DFT results

[r2SCAN meta-GGA] cubic diamond (C), N–Al defect pair (N_{C}–Al_{C}), charge -1, Cs symmetry, atom: the defect's N, with 2 C and 1 Al as neighbours: on-site force constant along the stiffest axis (all other atoms fixed) = 57.5 eV/Å², on-site IFC (intermediate axis, other atoms fixed) = 51.6 eV/Å², minimum principal value of the onsite force-constant tensor Φii (all other atoms clamped) = 23.0 eV/Å²
[r2SCAN meta-GGA] wurtzite GaN [P63mc], Be on Ga's site next to Mn on Ga's site, charge +1, Cs symmetry, atom: the defect's Be, with 3 N as neighbours: on-site force constant along the stiffest axis (all other atoms fixed) = 13.1 eV/Å², on-site IFC (intermediate axis, other atoms fixed) = 12.7 eV/Å², minimum principal value of the onsite force-constant tensor Φii (all other atoms clamped) = 5.19 eV/Å²